DFT results

Calculations on Si impurity in the Σ5 (001) twist GB of bcc Mo (Γ = 1/0.99 atoms/nm²) with DFT (PBEsol) (remark: only its sign in r2SCAN was checked against measurements) yield a Rice-Wang change in the work of separation per solute atom (negative if embrittling) (solute at its most stable site on either fracture surface) of -0.94 eV.